DFT results

Calculations on the Co-Ag compound CoAg3 [Pm-3m, No. 221] with DFT (PBEsol) yield a largest local spin magnetic moment μ_spin of 1.626 Bohr magnetons, an isotropic Poisson ratio (VRH) of 0.366, a longitudinal sound speed in the polycrystalline material of 4.179 km/s, an isotropic aggregate VS of 1.920 km/s and an elastic-constant Debye temperature TD of 259.6 K.
Calculations on CoSnF6 [I4/m] (spins alternating (110) planes) with DFT (PBEsol) yield a largest local spin magnetic moment μ_spin of 2.607 Bohr magnetons.
Calculations on the zinc manganese tungsten oxide Zn2MnWO6 [P21/c, No. 14] with DFT (PBEsol) yield a largest local spin magnetic moment μ_spin of 4.256 Bohr magnetons.
Calculations on the chromium titanium tantalum nitride Cr2TiTaN4 [Cm, No. 8] with mBEEF (remark: doubtful: the cells may differ in a second way, such as a distortion that only some of them made, so their differences needn't come from the stated change) yield a largest local spin magnetic moment μ_spin of 2.674 Bohr magnetons.
With AM05, we obtain for the palladium nickel fluoride PdNiF6 [R-3, No. 148] (spins up-down-up-down) a largest local spin magnetic moment μ_spin of 1.508 Bohr magnetons and a total energy relative to the ferromagnetically initialised calculation of 3.720 meV per Ni atom.
With r2SCAN meta-GGA, we obtain for the barium hafnium manganese oxide Ba3HfMn2O9 [P3m1, No. 156] a largest local spin magnetic moment μ_spin of 2.762 Bohr magnetons.
Calculations on the cesium chromium telluride CsCrTe2 [R3m, No. 160] (at 1.5 GPa) with SCAN yield a largest local spin magnetic moment μ_spin of 3.027 Bohr magnetons.
Calculations on the strontium iron tantalum oxide Sr2FeTaO6 [Fm-3m, No. 225] with r2SCAN+SOC yield a largest local spin magnetic moment μ_spin of 4.139 Bohr magnetons and a maximum absolute m_orb over all atomic sites of 0.013 Bohr magnetons.